Simulation summary

Zr2N2O, (001) film, about 8 Å thick (on the ordered crystal's own axes) by PBEsol -> VBM depth below vacuum 5.43 eV
ordered GeS0.2Te0.8(010) surface (Cm, No. 8), 8.3 Å film by revPBE (remark: doubtful: it includes the strain energy of another functional's geometry) -> surface energy per unit area 0.10 J m-2